Calculated properties

Calculations on Sn3Si8Ge (No. 157) with hybrid DFT (HSE06) yield a calculated E_gap of 0.39 eV. With MACE-MPA-0 (machine-learned potential), we obtain for a Cd substitutional on Li (CdLi) in ilmenite-type NbLiO3 (No. 148) (on 1 of 8 sublattice sites) an energy of substitution of 2.43 eV.